- freestanding HfO₂ membrane with (112) faces and 8 cation layers, derived from the tetragonal P42/nmc polymorph, reference cell for hkl: 3.6 × 3.6 × 5.2 Å, O → NH substitutions per face: 1 per 36 Å²: r²SCAN+rVV10 (remark: not checked against measurements; it may have no barrier to the lower form; only metastable) surface stress along the cell's 5.04 Å edge (positive if tensile) -3.32 N/m, magnitude of the shear surface stress along the cell's 5.04 Å edge 0.60 N/m